DFT results

r2SCAN+rVV10//rev-vdW-DF2 run on reaction Si3H8* → SiH3SiH2* + SiH3* on Co/Si-terminated CoSi(100) precovered with 3.2 Me-amd per nm², 1.56 nm² cell, Me-amd: N,N'-dimethylacetamidinate (remark: the same calculation in rev-vdW-DF2 missed its lab check on clean surfaces' barriers; the layer has a lower arrangement that the search missed; the barrier may be far too high, as the path may not begin at the reactant's lowest pose; the barrier may be too low, as DFT didn't follow the whole path; the slab's lower magnetic state isn't used) finished: reverse reaction barrier with respect to separately adsorbed products = 2.25 eV, apparent activation energy relative to the gas-phase reactant = 0.32 eV
optB88-vdW//rev-vdW-DF2 run on SiH2Cl2* → SiHCl2* + H* on Ru/Si-terminated CsCl-type RuSi(110) with 7.2 Cl/nm² preadsorbed, in-plane cell area 0.97 nm² (remark: the same calculation in rev-vdW-DF2 missed its lab check on clean surfaces' barriers; the layer rearranges into a higher form than its reference, and a lower one may exist; an adsorbed state may be short-lived; the surface itself rearranges) finished: reverse reaction barrier with respect to separately adsorbed products = 0.20 eV
RPBE//rev-vdW-DF2 run on elementary step SiH3CH3(ads) → SiH2CH3(ads) + H(ads) on CH3-precovered (7.6 nm⁻²) δ-Ni2Si(100) with Ni termination, indexed in the b < a < c setting, in-plane cell area 1.05 nm² (remark: the surface itself rearranges; the layer rearranges into a higher form than its reference, and a lower one may exist; the search may have missed a lower arrangement of the layer; getting through the layer probably has a higher barrier) finished: reverse reaction barrier with respect to separately adsorbed products = 0.44 eV
optB88-vdW//rev-vdW-DF2 run on elementary step CH3CH2I* → CH3CHI* + H* on CO-covered Ir(111) with 7.8 preadsorbed CO per nm², in-plane cell area 1.03 nm² (remark: the same calculation in rev-vdW-DF2 missed its lab check on clean surfaces' barriers; the layer rearranges into a higher form than its reference, and a lower one may exist; an adsorbed state may be short-lived; the barrier may be too high, as the path starts above the reactants' lowest state) finished: reverse reaction barrier with respect to separately adsorbed products = 1.10 eV
rev-vdW-DF2 run on surface step Al(CH3)3(ads) → Al(CH3)2(ads) + CH3(ads) on Al/Ir-terminated IrAl(110) with a preadsorbed F coverage of 9.8 nm⁻², in-plane cell area 1.02 nm² (remark: this method missed its lab check on clean surfaces' barriers; the surface itself rearranges; an adsorbed state may be short-lived; the layer rearranges into a higher form than its reference, and a lower one may exist; the layer has a lower arrangement that the search missed; the search may have missed a lower arrangement of the layer; may include a further rebuilding of the surface; an earlier saddle may be higher) finished: reverse reaction barrier with respect to separately adsorbed products = 0.70 eV
optB88-vdW//rev-vdW-DF2 run on dissociation of adsorbed SiH4 into adsorbed SiH3 and adsorbed H on the Si-terminated (011) surface of PtSi (b < a < c setting) precovered with 15.8 Si per nm², in-plane cell area 1.58 nm² (remark: the same calculation in rev-vdW-DF2 missed its lab check on clean surfaces' barriers; the surface itself rearranges; the layer rearranges into a lower form than its reference; an adsorbed state may be short-lived; the search may have missed a lower arrangement of the layer) finished: reverse reaction barrier with respect to separately adsorbed products = 2.05 eV
r2SCAN+rVV10//rev-vdW-DF2 run on the reaction CH3CH2OH* → CH3CH2O* + H* on Ru(0001) precovered with 2.5 acac per nm², 1.59 nm² cell, acac: acetylacetonate (remark: the same calculation in rev-vdW-DF2 missed its lab check on clean surfaces' barriers; an adsorbed state may be short-lived; the barrier may be too high, as the path starts above the reactants' lowest state) finished: reverse reaction barrier with respect to separately adsorbed products = 1.21 eV
optB88-vdW//rev-vdW-DF2 run on surface step Si3H8* + Br* → SiH3SiH2SiH2* + HBr* on the Si-terminated Mo3Si(110) surface carrying 7.4 preadsorbed Br per nm², in-plane cell area 1.35 nm² (remark: the same calculation in rev-vdW-DF2 missed its lab check on clean surfaces' barriers; the barrier may be too high, as the path starts above the reactants' lowest state; the layer rearranges into a higher form than its reference, and a lower one may exist) finished: reverse reaction barrier with respect to separately adsorbed products = 1.98 eV
r2SCAN+rVV10//rev-vdW-DF2 run on the reaction SiH2I2* → SiHI2* + H* on Si-terminated IrSi(011) (axes b < a < c) precovered with 8.9 Cl per nm², 1.57 nm² cell (remark: the same calculation in rev-vdW-DF2 missed its lab check on clean surfaces' barriers; only an estimate, as no saddle converged) finished: reverse reaction barrier with respect to separately adsorbed products = 2.52 eV, apparent activation energy relative to the gas-phase reactant = 0.60 eV
RPBE//rev-vdW-DF2 run on the reaction SiH2Cl2* → SiH2Cl* + Cl* on Ni/Si-terminated NiSi(111) precovered with 6.9 Cl per nm², 1.16 nm² cell (remark: the layer rearranges into a higher form than its reference, and a lower one may exist) finished: reverse reaction barrier with respect to separately adsorbed products = 1.29 eV
optB88-vdW//rev-vdW-DF2 run on the reaction Si3H8* → SiH3SiH2* + SiH3* on Si-terminated NbSi2(10-12) precovered with 5.2 I per nm², 1.53 nm² cell (remark: the same calculation in rev-vdW-DF2 missed its lab check on clean surfaces' barriers; the layer rearranges into a higher form than its reference, and a lower one may exist; an adsorbed state may be short-lived; DFT didn't follow the whole path) finished: reverse reaction barrier with respect to separately adsorbed products = 2.00 eV
r2SCAN+rVV10//rev-vdW-DF2 run on reaction Ni(Cp)* → Ni(cyclo[CCHCHCHCH])* + H* on Al/Ni-terminated NiAl(110) precovered with 3.2 I per nm², in-plane cell area 0.94 nm² (remark: the same calculation in rev-vdW-DF2 missed its lab check on clean surfaces' barriers; an adsorbate's ring lies on the surface, and has nearly left its metal; the barrier may be too high, as the path starts above the reactants' lowest state) finished: reverse reaction barrier with respect to separately adsorbed products = 1.10 eV